DFT results

slab model of the tetragonal HfO₂ (101) surface (P42/nmc, free-standing, 5 cation layers), indexed on a 3.6 × 3.6 × 5.2 Å cell, with 3 H2O taken up on each face per 45 Å² cell | r2SCAN+rVV10 (remark: not checked against measurements; it may have no barrier to the lower form; sensitive to the arrangement of H; only metastable; the k-mesh can miss a band edge) | E_vac − E_CBM(bulk) averaged over both faces: 1.25 eV
a free-standing (112) film of 8 cation layers cut from tetragonal (P42/nmc) Hf0.5Zr0.5O2, indexed on a 3.6 × 3.6 × 5.2 Å cell, Hf and Zr in alternate planes, with 3 NH3 taken up on each face per 37 Å² cell | one-shot HSE06 on r2SCAN+rVV10 orbitals and geometries (remark: not checked against measurements; it may have no barrier to the lower form; some molecules are loosely bound and turn easily; sensitive to the arrangement of H; only metastable; the k-mesh can miss a band edge) | E_vac − E_CBM(bulk) averaged over both faces: -0.17 eV
isolated slab with 6 metal-atom layers built from bulk ferroelectric Pca21 ZrO₂ in the (001) orientation, polar axis c, with 3 H2O taken up on each face and 1 × (H⁺ taken off on the positive face and H⁺ added on the negative face) per 27 Å² cell | one-shot HSE06 on r2SCAN+rVV10 orbitals and geometries (remark: not checked against measurements; some molecules are loosely bound and turn easily; sensitive to the arrangement of H; the k-mesh can miss a band edge) | electron affinity E_vac − E_C (bulk E_C, surface with positive bound polarization charge): 1.48 eV | electron affinity from the bulk CBM at the negative polar surface: 0.58 eV
a free-standing (110) film of 4 cation layers cut from rutile (P42/mnm) TiO2, bare | HSE06 on r2SCAN+rVV10 geometries (remark: not checked against measurements; the k-mesh can miss a band edge) | E_vac − E_CBM(bulk) averaged over both faces: 4.83 eV